Calculated properties

## RuAl (ruthenium aluminide) in Pm-3m, cubic, freestanding (100) thin film (t = 3.13 nm), 21 atomic layers, both faces Al-terminated
PBEsol + non-self-consistent spin-orbit coupling on rescaled r2SCAN geometries results
electronic density of states at the Fermi energy, N(EF): 0.702 states/(eV atom)

## a-InGaZnO4 (cooling rate 270 K/ps), Zn atom (bonded to 4 O; 3.84 Å from the defect) at interstitial H (charge -1; as a hydroxyl; nearest metals Ga at 2.5 Å, In at 2.7 Å, Zn at 3.0 Å, In at 3.4 Å and In at 3.5 Å)
r2SCAN results
remark: such values missed their lab check; a learned potential made the glass; it may ionize in a larger cell; metals trap two of the electrons, and in HSE06 such forms are almost never as stable as charge +1
⁶⁷Zn NQCC (C_Q): -22.1 MHz
quadrupolar asymmetry parameter ηQ: 0.87